α-quartz SiO2, B–K complex (B_{Si}–K_{i}), charge +1, spin 1/2, about C1 symmetry, nucleus: K with 7 O at 2.44 to 2.93 Å, part of the defect, 2.44 Å from the atom with the most spin / HSE06 (remark: the isotropic part lacks core polarization) / ³⁹K Axx (principal hyperfine value of smallest magnitude) -1.40 MHz / potassium-39 hyperfine principal value, middle by magnitude -1.61 MHz / ³⁹K hyperfine tensor eigenvalue largest in magnitude -1.78 MHz